Simulation summary

At the r2SCAN+D4 level, the Li_{Zn} defect in ordered Mg0.5Zn0.5O in P4/mmm, #123 (biaxial ε∥ = -1.5% on (001), doping level 1/8) (remark: doubtful: it includes the strain energy of another functional's geometry) shows a substitution energy of -0.13 eV.